Calculated properties

GGA-PBEsol predicts that MgCd4O5 (space group P63mc) (+2.4% shear strain between [11-20] and [0001]) has an avg. NN distance r_NN of 2.123 angstrom, a shortest O nearest-neighbour distance of 1.957 angstrom and a maximum first-shell bond length around oxygen of 2.207 angstrom.

GGA-PBE predicts that Zn6STe5 (space group Cm, #8) ((010)-plane biaxial strain: +2%, cell clamped out of plane) has an avg. NN distance r_NN of 2.597 angstrom, a shortest Te nearest-neighbour distance of 2.652 angstrom and a maximum first-shell bond length around tellurium of 2.749 angstrom.